Computed values

Within ωB97M-V/SMD//B3LYP-D4, the Si–N scission reaction between F⁻ and a water-solvated silicon nitride cluster (SiF3-NHSiH3) (no further explicit waters, etchant at 1 mol/L, associative path) (remark: this method missed its lab check; with so few waters the separated reactants lie too high, so the etchant seems too reactive) is found to have a relative electronic energy of the pre-reactive complex (separated reactants set to zero) of -40.8 kJ/mol, an electronic energy of the first transition state (Si-F bond formation) relative to the separated reactants of -35.2 kJ/mol, a relative electronic energy of the adduct intermediate (separated reactants set to zero) of -148.4 kJ/mol and an electronic energy ΔE of the product complex referenced to the free reactants of 87.1 kJ/mol.

the aqueous cleavage of the Si-O bond of Si(OSiH3)2(OH)-OSiH3 (a cluster model of SiO2) by NH2OH (by its O) (3 further explicit waters, etchant at 1 mol/L, associative path) was studied in ωB97M-V/SMD//B3LYP-D4 (remark: this method missed its lab check), where its relative electronic energy of the pre-reactive complex (separated reactants set to zero) equals -36.3 kJ/mol, its electronic energy of the first transition state (Si-O bond formation) relative to the separated reactants equals -31.2 kJ/mol, its Eel(INT1, adduct) − Eel(separated reactants) equals -43.2 kJ/mol, its electronic energy of the second transition state (hydrogen transfer) with respect to the isolated reactants equals 14.1 kJ/mol, its relative electronic energy of the second intermediate (adduct, separated reactants set to zero) equals 11.5 kJ/mol and its electronic energy of the silicon–oxygen bond cleavage transition state (TS3) referenced to the infinitely separated reactants equals 19.5 kJ/mol.

Within ωB97M-V/SMD//B3LYP-D4, the aqueous oxidation of the Si-H bond of Si(GeH3)(SiH3)2-H (a cluster model of SiGe) by peracetic acid (3 further explicit waters, etchant at 1 mol/L, one-step oxidation) (remark: this method missed its lab check) is found to have a relative electronic energy of the pre-reactive complex (separated reactants set to zero) of -32.4 kJ/mol and an electronic energy ΔE of the product complex referenced to the free reactants of -446.7 kJ/mol.

Within ωB97M-V/SMD//B3LYP-D4, the aqueous cleavage of the Ge-Ge bond of Ge(OGeH3)3-GeH3 (a cluster model of germanium under its native oxide) by water (3 further explicit waters, in pure water, associative path) (remark: this method missed its lab check) is found to have a relative electronic energy of the pre-reactive complex (separated reactants set to zero) of -44.1 kJ/mol, an electronic energy of the first transition structure (Ge–O formation accompanied by 2 H transfers) measured from the reactants at infinite separation of 36.3 kJ/mol, an Eel(INT1, adduct) − Eel(separated reactants) of 31.6 kJ/mol, a relative electronic energy of TS2 (Ge–Ge scission, separated reactants = 0) of 99.6 kJ/mol, an electronic energy change from the isolated reactants to the second intermediate (bond cleaved, center bearing a new group) of 89.3 kJ/mol and a ΔE(TS3) vs. separated reactants (2 H transfers) of 111.4 kJ/mol.

the aqueous cleavage of the Si-Sn bond of Si(OH)3-SnH3 (a cluster model of SiGeSn) by HF (3 further explicit waters, etchant at 1 mol/L, associative path) was studied in ωB97M-V/SMD//B3LYP-D4 (remark: this method missed its lab check), where its relative electronic energy of the pre-reactive complex (separated reactants set to zero) equals -38.7 kJ/mol, its electronic energy ΔE of transition state 1 (hydrogen transfer and Si–F bond formation) referenced to the free reactants equals -7.1 kJ/mol, its Eel(INT1, adduct) − Eel(separated reactants) equals -32.6 kJ/mol, its electronic energy of TS2 (Si-Sn bond cleavage) relative to the separated reactants equals -18.3 kJ/mol, its electronic energy change from the isolated reactants to the second intermediate (bond cleaved, center bearing a new group) equals -56.9 kJ/mol and its E_elec(TS3, H transfer) − ΣE_elec(isolated reactants) equals -39.6 kJ/mol.

Within ωB97M-V/SMD//B3LYP-D4, H3O⁺-assisted hydrolysis of the Zr–N bond of Zr(OH)3-NHZr(OH)3 (a model cluster for the oxidized zirconium nitride surface) in water (3 further explicit waters, etchant at 1 mol/L, hydrolysis) (remark: this method missed its lab check; includes the metal's uptake of water; the metal may hold too few waters; forms with a further bridge, which can be much lower, were left out) is found to have a relative electronic energy of the pre-reactive complex (separated reactants set to zero) of -241.5 kJ/mol and an electronic energy ΔE of the product complex referenced to the free reactants of -259.3 kJ/mol.

the aqueous cleavage of the Si-O bond of Si(OH)2-O in the ring Si(OH)2O(Si(OH)2O) (a cluster model of strained SiO2) by OH⁻ (3 further explicit waters, etchant at 1 mol/L, associative path) was studied in ωB97M-V/SMD//B3LYP-D4 (remark: this method missed its lab check), where its relative electronic energy of the pre-reactive complex (separated reactants set to zero) equals -124.2 kJ/mol, its electronic energy of the first transition structure (Si–O formation accompanied by 2 H transfers) measured from the reactants at infinite separation equals -69.3 kJ/mol, its relative electronic energy of the adduct intermediate (separated reactants set to zero) equals -149.2 kJ/mol, its electronic energy of TS2 (Si-O bond cleavage) relative to the separated reactants equals -145.7 kJ/mol and its electronic energy ΔE of the product complex referenced to the free reactants equals -194.4 kJ/mol.

Within ωB97M-V/SMD//B3LYP-D4, the aqueous oxidation of the Si-Si bond of Si(SiH3)(NH2)(OH)-SiH3 (a cluster model of silicon with nitrogen) by H2O2 (3 further explicit waters, etchant at 1 mol/L, multistep oxidation) (remark: this method missed its lab check) is found to have a relative electronic energy of the pre-reactive complex (separated reactants set to zero) of -31.7 kJ/mol, an electronic energy of the first transition structure (Si–O formation accompanied by 4 H transfers) measured from the reactants at infinite separation of 10.2 kJ/mol, a relative electronic energy of the adduct intermediate (separated reactants set to zero) of -76.8 kJ/mol, an electronic energy of the second transition state relative to the separated reactants (Si-O forms, Si-Si breaks, O-O breaks and H transfer) of -12.8 kJ/mol and an electronic energy ΔE of the product complex referenced to the free reactants of -615.1 kJ/mol.

Within ωB97M-V/SMD//B3LYP-D4, H2O2 oxidation of the Ge–Ge linkage of GeH2F-GeH3 (a molecular model of germanium) in water (3 further explicit waters, etchant at 1 mol/L, multistep oxidation) (remark: this method missed its lab check) is found to have a relative electronic energy of the pre-reactive complex (separated reactants set to zero) of -29.2 kJ/mol, an electronic energy of the first transition structure (Ge–O formation accompanied by 2 H transfers) measured from the reactants at infinite separation of 16.1 kJ/mol, a relative electronic energy of the adduct intermediate (separated reactants set to zero) of 14.7 kJ/mol, an electronic energy of the second transition state relative to the separated reactants (2 Ge-O bonds form, Ge-Ge breaks and O-O breaks) of 82.0 kJ/mol and an electronic energy ΔE of the product complex referenced to the free reactants of -408.7 kJ/mol.

the aqueous oxidation of the Ge-Si bond of Ge(SiH3)(OH)2-SiH3 (a cluster model of SiGe) by HO2⁻ (no further explicit waters, etchant at 1 mol/L, multistep oxidation) was studied in ωB97M-V/SMD//B3LYP-D4 (remark: this method missed its lab check; with so few waters the separated reactants lie too high, so the etchant seems too reactive), where its relative electronic energy of the pre-reactive complex (separated reactants set to zero) equals -46.4 kJ/mol, its electronic energy of the first transition state (Si-O bond formation) relative to the separated reactants equals -47.6 kJ/mol, its electronic energy of the first intermediate relative to the separated reactants (with the bond whole) equals -84.5 kJ/mol, its electronic energy of the second intermediate relative to the separated reactants (with the bond broken and nothing in its place) equals -96.5 kJ/mol, its electronic energy of the third transition state relative to the separated reactants (Ge-O forms and O-O breaks) equals -48.5 kJ/mol and its electronic energy ΔE of the product complex referenced to the free reactants equals -538.8 kJ/mol.

hydrolytic cleavage of the silicon–oxygen bond of the SiO2 model compound Si(OSiH3)(OH)F-OSiH3 by H2O in an aqueous medium (3 further explicit waters, in pure water, associative path) was studied in ωB97M-V/SMD//B3LYP-D4 (remark: this method missed its lab check), where its relative electronic energy of the pre-reactive complex (separated reactants set to zero) equals -37.7 kJ/mol, its electronic energy of the first transition state (Si-O bond formation) relative to the separated reactants equals -21.1 kJ/mol, its Eel(INT1, adduct) − Eel(separated reactants) equals -25.1 kJ/mol, its relative electronic energy of TS2 (3 H transfers, separated reactants as zero) equals 7.7 kJ/mol, its relative electronic energy of the second intermediate (adduct, separated reactants set to zero) equals -12.1 kJ/mol and its electronic energy of the silicon–oxygen bond cleavage transition state (TS3) referenced to the infinitely separated reactants equals -8.1 kJ/mol.

the aqueous cleavage of the Si-O bond of Si(CH3)2(OSi(CH3)3)-OSi(CH3)3 by OH⁻ (3 further explicit waters, etchant at 1 mol/L, associative path) was studied in ωB97M-V/SMD//B3LYP-D4 (remark: this method missed its lab check), where its relative electronic energy of the pre-reactive complex (separated reactants set to zero) equals -37.1 kJ/mol, its electronic energy of the first transition state (Si-O bond formation) relative to the separated reactants equals 6.4 kJ/mol, its relative electronic energy of the adduct intermediate (separated reactants set to zero) equals -6.4 kJ/mol, its electronic energy of TS2 (Si-O bond cleavage) relative to the separated reactants equals 3.2 kJ/mol and its electronic energy ΔE of the product complex referenced to the free reactants equals -53.8 kJ/mol.

Within ωB97M-V/SMD//B3LYP-D4, the aqueous cleavage of the Si-Si bond of SiH-Si under the dimer of a nine-atom cage cut from Si(100) and capped with H (a cluster model of silicon) by water (3 further explicit waters, in pure water, direct path with no adduct) (remark: this method missed its lab check) is found to have a relative electronic energy of the pre-reactive complex (separated reactants set to zero) of -20.6 kJ/mol, an electronic energy of the first transition state relative to the separated reactants (Si-O forms, Si-Si breaks and 2 H transfers) of 83.8 kJ/mol, an electronic energy of the post-cleavage intermediate (new group on the central atom) minus the sum of the electronic energies of the isolated reactants of 65.8 kJ/mol, a relative electronic energy of TS2 (2 H transfers, separated reactants as zero) of 81.6 kJ/mol and an electronic energy ΔE of the product complex referenced to the free reactants of -74.7 kJ/mol.

the HF2⁻-induced splitting of the Ti–O bond in a water-solvated titanium silicate cluster (Ti(OH)3-OSi(OH)3) (3 further explicit waters, etchant at 1 mol/L, a path on which the metal first binds the new group) was studied in ωB97M-V/SMD//B3LYP-D4 (remark: this method missed its lab check; includes the metal's uptake of water; the metal may hold too few waters; forms with a further bridge, which can be much lower, were left out), where its relative electronic energy of the pre-reactive complex (separated reactants set to zero) equals -82.2 kJ/mol, its electronic energy of the first transition state (Ti-F bond formation) relative to the separated reactants equals -70.7 kJ/mol, its electronic energy change from the separated reactants to the first intermediate (metal bearing a new group other than water, bond still intact) equals -121.9 kJ/mol, its ΔE‡_elec (separated reactants → TS2, Ti–F bond formation) equals -102.9 kJ/mol, its ΔEel of INT2 vs. separated reactants (scissile bond intact, new non-aqua ligand on the metal) equals -152.6 kJ/mol and its ΔE(TS3) vs. separated reactants (2 H transfers) equals -88.8 kJ/mol.

Within ωB97M-V/SMD//B3LYP-D4, the Si–H oxidation reaction between Si(OH)3-H and H2O2 in water (3 further explicit waters, etchant at 1 mol/L, multistep oxidation) (remark: this method missed its lab check) is found to have a relative electronic energy of the pre-reactive complex (separated reactants set to zero) of -44.8 kJ/mol, an electronic energy ΔE of transition state 1 (hydrogen transfer and Si–O bond formation) referenced to the free reactants of 19.7 kJ/mol, a relative electronic energy of the adduct intermediate (separated reactants set to zero) of 11.2 kJ/mol, an electronic energy of the second transition state relative to the separated reactants (H-O forms, Si-H breaks, O-O breaks and H transfer) of 67.3 kJ/mol and an electronic energy ΔE of the product complex referenced to the free reactants of -494.4 kJ/mol.

Within ωB97M-V/SMD//B3LYP-D4, water-induced Si–O bond scission in the SiGe-oxide model cluster SiF3-OGe(OH)3 in aqueous media (3 further explicit waters, in pure water, associative path) (remark: this method missed its lab check) is found to have a relative electronic energy of the pre-reactive complex (separated reactants set to zero) of -45.9 kJ/mol, an electronic energy of the first transition state (Si-O bond formation) relative to the separated reactants of -43.4 kJ/mol, an Eel(INT1, adduct) − Eel(separated reactants) of -55.1 kJ/mol, an electronic energy of the second transition state (hydrogen transfer) with respect to the isolated reactants of -44.7 kJ/mol, a relative electronic energy of the second intermediate (adduct, separated reactants set to zero) of -64.9 kJ/mol and an E_elec(TS3, H transfer) − ΣE_elec(isolated reactants) of -43.1 kJ/mol.

the aqueous cleavage of the Si-C bond of Si(OH)3-CH2SiH3 (a cluster model of SiC or SiCO) by water (helped by NH3) (3 further explicit waters, etchant at 1 mol/L, associative path) was studied in ωB97M-V/SMD//B3LYP-D4 (remark: this method missed its lab check), where its relative electronic energy of the pre-reactive complex (separated reactants set to zero) equals -44.7 kJ/mol, its electronic energy ΔE of transition state 1 (hydrogen transfer and Si–O bond formation) referenced to the free reactants equals -2.7 kJ/mol, its relative electronic energy of the adduct intermediate (separated reactants set to zero) equals -23.9 kJ/mol, its electronic energy of TS2 (Si-C bond cleavage and H transfer) relative to the separated reactants equals 65.6 kJ/mol and its electronic energy ΔE of the product complex referenced to the free reactants equals -126.4 kJ/mol.

the In-O bond-breaking reaction in wet etching of In silicate (cluster model [In(OH)3-OSi(OH)3]⁻) by aqueous HF (3 further explicit waters, etchant at 1 mol/L, a path on which the metal first binds the new group) was studied in ωB97M-V/SMD//B3LYP-D4 (remark: this method missed its lab check; includes the metal's uptake of water; the metal may hold too few waters; forms with a further bridge, which can be much lower, were left out), where its relative electronic energy of the pre-reactive complex (separated reactants set to zero) equals -108.1 kJ/mol, its electronic energy of the first transition state (In-F bond formation) relative to the separated reactants equals -78.3 kJ/mol, its electronic energy change from the separated reactants to the first intermediate (metal bearing a new group other than water, bond still intact) equals -119.5 kJ/mol, its relative electronic energy of TS2 (2 H transfers, separated reactants as zero) equals -67.7 kJ/mol, its ΔEel of INT2 vs. separated reactants (scissile bond intact, new non-aqua ligand on the metal) equals -91.5 kJ/mol and its electronic energy of the indium–oxygen bond cleavage transition state (TS3) referenced to the infinitely separated reactants equals -78.9 kJ/mol.

the aqueous cleavage of the Hf-O bond of Hf(OH)3-OAl(OH)2(H2O) (a cluster model of doped or mixed HfO2) by H3PO4 (3 further explicit waters, etchant at 1 mol/L, a path on which the metal first binds the new group) was studied in ωB97M-V/SMD//B3LYP-D4 (remark: this method missed its lab check; includes the metal's uptake of water; the metal may hold too few waters; forms with a further bridge, which can be much lower, were left out), where its relative electronic energy of the pre-reactive complex (separated reactants set to zero) equals -132.1 kJ/mol, its electronic energy change from the separated reactants to the first intermediate (metal bearing a new group other than water, bond still intact) equals -157.3 kJ/mol, its electronic energy of the second transition state (hydrogen transfer) with respect to the isolated reactants equals -139.2 kJ/mol, its ΔEel of INT2 vs. separated reactants (scissile bond intact, new non-aqua ligand on the metal) equals -205.6 kJ/mol, its electronic energy of the hafnium–oxygen bond cleavage transition state (TS3) referenced to the infinitely separated reactants equals -131.4 kJ/mol and its electronic energy ΔE of the product complex referenced to the free reactants equals -145.1 kJ/mol.

the aqueous cleavage of the B-O bond of BF2-OSi(OH)3 (a cluster model of borosilicate glass) by HF (3 further explicit waters, etchant at 1 mol/L, associative path) was studied in ωB97M-V/SMD//B3LYP-D4 (remark: this method missed its lab check), where its relative electronic energy of the pre-reactive complex (separated reactants set to zero) equals -44.4 kJ/mol, its electronic energy ΔE of transition state 1 (hydrogen transfer and B–F bond formation) referenced to the free reactants equals -42.4 kJ/mol, its relative electronic energy of the adduct intermediate (separated reactants set to zero) equals -112.1 kJ/mol and its electronic energy ΔE of the product complex referenced to the free reactants equals -104.5 kJ/mol.

Within ωB97M-V/SMD//B3LYP-D4, H3PO4-induced Si–N scission of Si(OSiH3)3-NHSiH3 (SiON cluster model) in water (3 further explicit waters, etchant at 1 mol/L, associative path) (remark: this method missed its lab check) is found to have a relative electronic energy of the pre-reactive complex (separated reactants set to zero) of -41.6 kJ/mol, an electronic energy of the first transition state (Si-O bond formation) relative to the separated reactants of -28.3 kJ/mol, a relative electronic energy of the adduct intermediate (separated reactants set to zero) of -70.1 kJ/mol, an electronic energy of TS2 (Si-N bond cleavage) relative to the separated reactants of -56.2 kJ/mol and an electronic energy ΔE of the product complex referenced to the free reactants of -99.3 kJ/mol.

H2PO4⁻-assisted hydrolysis of the Si–N bond in SiF3-NHSiH3 (a silicon nitride cluster model) in aqueous solution (3 further explicit waters, etchant at 1 mol/L, associative path) was studied in ωB97M-V/SMD//B3LYP-D4 (remark: this method missed its lab check), where its relative electronic energy of the pre-reactive complex (separated reactants set to zero) equals -34.3 kJ/mol, its electronic energy of the first transition structure (Si–O formation accompanied by 3 H transfers) measured from the reactants at infinite separation equals -26.7 kJ/mol, its Eel(INT1, adduct) − Eel(separated reactants) equals -75.4 kJ/mol, its electronic energy of the second transition state (hydrogen transfer) with respect to the isolated reactants equals -44.1 kJ/mol, its relative electronic energy of the second intermediate (adduct, separated reactants set to zero) equals -80.6 kJ/mol and its ΔE‡_elec (separated reactants → TS3, Si–O bond formation) equals -61.2 kJ/mol.

F⁻-assisted hydrolysis of the Si–O bond in SiF3-OSi(OH)3 (SiO2 cluster model) in aqueous solution (3 further explicit waters, etchant at 1 mol/L, associative path) was studied in ωB97M-V/SMD//B3LYP-D4 (remark: this method missed its lab check), where its relative electronic energy of the pre-reactive complex (separated reactants set to zero) equals -72.1 kJ/mol, its electronic energy of the first transition structure (Si–O formation accompanied by 2 H transfers) measured from the reactants at infinite separation equals -47.4 kJ/mol, its relative electronic energy of the adduct intermediate (separated reactants set to zero) equals -101.8 kJ/mol and its electronic energy ΔE of the product complex referenced to the free reactants equals -95.6 kJ/mol.

Within ωB97M-V/SMD//B3LYP-D4, the aqueous cleavage of the Si-O bond of Si(CH(CH3)2)(OH)2-OSiH3 (a cluster model of a low-k film or a silane's monolayer) by water (helped by H3PO4) (3 further explicit waters, etchant at 1 mol/L, associative path) (remark: this method missed its lab check) is found to have a relative electronic energy of the pre-reactive complex (separated reactants set to zero) of -47.0 kJ/mol, an electronic energy ΔE of transition state 1 (hydrogen transfer and Si–O bond formation) referenced to the free reactants of 26.6 kJ/mol, a relative electronic energy of the adduct intermediate (separated reactants set to zero) of 20.7 kJ/mol, an electronic energy of TS2 (Si-O bond cleavage and H transfer) relative to the separated reactants of 23.4 kJ/mol and an electronic energy ΔE of the product complex referenced to the free reactants of -28.4 kJ/mol.

Within ωB97M-V/SMD//B3LYP-D4, NH3-promoted aqueous Si–Cl hydrolysis in Si(SiH3)3–Cl (a model cluster for Si after halogen etching) (3 further explicit waters, etchant at 1 mol/L, associative path) (remark: this method missed its lab check) is found to have a relative electronic energy of the pre-reactive complex (separated reactants set to zero) of -38.7 kJ/mol, a relative electronic energy of the adduct intermediate (separated reactants set to zero) of -49.1 kJ/mol, a ΔEel(TS2, Si–Cl cleavage + 2 H transfers) vs. separated reactants of -39.6 kJ/mol and an electronic energy ΔE of the product complex referenced to the free reactants of -109.1 kJ/mol.

Within ωB97M-V/SMD//B3LYP-D4, the breaking of the Y-O bond in a cluster model of Y2O3, Y(OH)2(H2O)-OY(OH)2(H2O), on reaction with F⁻ in the aqueous phase (3 further explicit waters, etchant at 1 mol/L, a path on which the metal first binds the new group) (remark: this method missed its lab check; includes the metal's uptake of water; the metal may hold too few waters; forms with a further bridge, which can be much lower, were left out) is found to have a relative electronic energy of the pre-reactive complex (separated reactants set to zero) of -148.7 kJ/mol, an electronic energy of the first transition state (Y-F bond formation) relative to the separated reactants of -114.9 kJ/mol, an INT electronic energy vs. separated reactants (non-water ligand added to metal, target bond unbroken) of -162.9 kJ/mol, an electronic energy of TS2 (Y-O bond cleavage) relative to the separated reactants of -119.3 kJ/mol and an electronic energy ΔE of the product complex referenced to the free reactants of -118.9 kJ/mol.

the aqueous oxidation of the Si-H bond of Si(SiH3)(PH2)(OH)-H (a cluster model of silicon with phosphorus) by H2O2 (3 further explicit waters, etchant at 1 mol/L, multistep oxidation) was studied in ωB97M-V/SMD//B3LYP-D4 (remark: this method missed its lab check), where its relative electronic energy of the pre-reactive complex (separated reactants set to zero) equals -30.7 kJ/mol, its electronic energy ΔE of transition state 1 (hydrogen transfer and Si–O bond formation) referenced to the free reactants equals 18.6 kJ/mol, its relative electronic energy of the adduct intermediate (separated reactants set to zero) equals 17.5 kJ/mol, its electronic energy of the second transition state relative to the separated reactants (H-O forms, Si-H breaks, O-O breaks and H transfer) equals 66.9 kJ/mol and its electronic energy ΔE of the product complex referenced to the free reactants equals -485.4 kJ/mol.

Within ωB97M-V/SMD//B3LYP-D4, oxidative attack of HO2⁻ on the Ge–H bond of the germanium model cluster GeH(GeH3)2-H in water (1 further explicit water, etchant at 1 mol/L, one-step oxidation) (remark: this method missed its lab check; with so few waters the separated reactants lie too high, so the etchant seems too reactive) is found to have a relative electronic energy of the pre-reactive complex (separated reactants set to zero) of -19.1 kJ/mol and an electronic energy ΔE of the product complex referenced to the free reactants of -385.9 kJ/mol.

HF-mediated Si–Ge bond scission in the SiGe model cluster Si(OH)3-GeH3 in water (3 further explicit waters, etchant at 1 mol/L, associative path) was studied in ωB97M-V/SMD//B3LYP-D4 (remark: this method missed its lab check), where its relative electronic energy of the pre-reactive complex (separated reactants set to zero) equals -34.1 kJ/mol, its electronic energy of the first transition structure (Si–F formation accompanied by 2 H transfers) measured from the reactants at infinite separation equals -5.8 kJ/mol, its Eel(INT1, adduct) − Eel(separated reactants) equals -31.5 kJ/mol, its electronic energy of TS2 (Si-Ge bond cleavage) relative to the separated reactants equals -0.4 kJ/mol, its electronic energy change from the isolated reactants to the second intermediate (bond cleaved, center bearing a new group) equals -20.1 kJ/mol and its E_elec(TS3, H transfer) − ΣE_elec(isolated reactants) equals -19.0 kJ/mol.

aqueous hydrolysis of the silicon–nitrogen bond by H2O in silicon nitride modeled as the Si(NHSiH3)2(NH2)-NH2 cluster (3 further explicit waters, in pure water, associative path) was studied in ωB97M-V/SMD//B3LYP-D4 (remark: this method missed its lab check), where its relative electronic energy of the pre-reactive complex (separated reactants set to zero) equals -36.3 kJ/mol, its electronic energy of the first transition state (Si-O bond formation) relative to the separated reactants equals 30.7 kJ/mol, its relative electronic energy of the adduct intermediate (separated reactants set to zero) equals -69.0 kJ/mol, its electronic energy of TS2 (Si-N bond cleavage) relative to the separated reactants equals -56.8 kJ/mol and its electronic energy ΔE of the product complex referenced to the free reactants equals -81.2 kJ/mol.

the aqueous cleavage of the Si-O bond of Si(CH3)(OH)2-OH (a cluster model of a low-k organosilicate) by F⁻ (3 further explicit waters, etchant at 1 mol/L, associative path) was studied in ωB97M-V/SMD//B3LYP-D4 (remark: this method missed its lab check), where its relative electronic energy of the pre-reactive complex (separated reactants set to zero) equals -61.2 kJ/mol, its electronic energy of the first transition state (Si-F bond formation) relative to the separated reactants equals -13.6 kJ/mol, its relative electronic energy of the adduct intermediate (separated reactants set to zero) equals -30.3 kJ/mol, its electronic energy of TS2 (Si-O bond cleavage and H transfer) relative to the separated reactants equals 9.7 kJ/mol and its electronic energy ΔE of the product complex referenced to the free reactants equals -38.8 kJ/mol.

the aqueous cleavage of the Si-O bond of Si(CH3)2(OH)-OH (a cluster model of a low-k organosilicate) by HF2⁻ (3 further explicit waters, etchant at 1 mol/L, associative path) was studied in ωB97M-V/SMD//B3LYP-D4 (remark: this method missed its lab check), where its relative electronic energy of the pre-reactive complex (separated reactants set to zero) equals -47.8 kJ/mol, its electronic energy ΔE of transition state 1 (hydrogen transfer and Si–F bond formation) referenced to the free reactants equals 9.0 kJ/mol, its relative electronic energy of the adduct intermediate (separated reactants set to zero) equals -24.6 kJ/mol, its electronic energy of TS2 (Si-O bond cleavage) relative to the separated reactants equals -21.9 kJ/mol and its electronic energy ΔE of the product complex referenced to the free reactants equals -57.3 kJ/mol.